DFT results

YNi2Al2 (space group I4/mmm) by DFT-HSE06 → computed Eg 0.0 eV
K2MgZrSeS3 (space group #6) by DFT-PBEsol → computed Eg 0.9 eV
Sc2InN3 (space group #63) by DFT-HSE06 → computed Eg 1.8 eV
Nb5Ru6Pt (space group Immm), (001) surface, 19.0 Å film by r2SCAN+SOC → computed Eg 0.0 eV
CaPt2GaSi (space group #129) by DFT-HSE06 → computed Eg 0.0 eV
VWPd (space group P4/nmm) by DFT-r2SCAN → computed Eg 0.0 eV
Mn2CoZn (space group #99), (110) surface plane, slab thickness = 6.0 Å by v2-sregTM → computed Eg 0.0 eV
ZrPdIn2, thin film exposing the (001) face, approximately 10 Å thick, indexed in the ordered unit cell, with Tl on the outermost In sites by DFT-PBEsol → computed Eg 0.0 eV